First-principles data

Crystal; Method; C-Br bond length in the transition state (breaking bond) [Å]; TS imaginary mode frequency with a frozen slab (absolute value) [cm⁻¹]; Transition-state net Bader charge of the adsorbate [e]
CH3Br* → CH3* + Br* on the Sc/Si-terminated ScSi(010) surface (lattice constants c < a < b); rev-vdW-DF2; 2.29; 243; -0.46